B20 AuBe / DFT-r2SCAN / upper edge of the occupied d band: -3.56 eV
2H-zinc selenide / DFT-HSE06 / ΔEf: -0.87 eV/atom [expt.: ZnSe (F-43m): formation enthalpy = -163 kJ/mol (298 K)]
Y2Mg2O5 [R-3m] / DFT-r2SCAN / ΔEf: -3.22 eV/atom
ScW2 [Fd-3m, No. 227] / DFT-r2SCAN / net spin moment: 0.00 μB per atom
CaFe2(CO3)4 [P-1] / r²SCAN+U / bulk modulus B: 67 GPa
Mg2CoWO6 [C2/m, No. 12] / r²SCAN+U / spin-spiral stabilization energy relative to the most stable collinear configuration: 0.0 meV per magnetic atom / magnitude of the spin-spiral wave vector q: 0 ° per nm / deviation from collinearity of the nearest mutually rotated spins in the spin spiral: 0.00 deg
ScW2N5 [C2/c, No. 15] / DFT-r2SCAN / density: 8.01 g cm⁻³ / energy above the lowest-energy combination of other phases: 60 meV atom⁻¹ / cohesive energy of the solid: 6.33 eV/atom
SrCdGa4O8 [Imm2, No. 44] / GW (G₀W₀@r²SCAN) / computed band gap Eg: 4.67 eV